DFT results

When O vacancy in a-InGaZnO4 (quench rate 3 K/ps) (averaged across samples) is calculated with HSE06 (relaxed in HSE06) (remark: a learned potential made the glass; not checked against measurements; the RPA puts such levels lower in energy; some of its traps are shallow in r2SCAN, and may ionise in a larger cell), the thermodynamic (+2/0) level measured downwards from the conduction band minimum, with the site optimized separately for each charge state is -0.18 eV.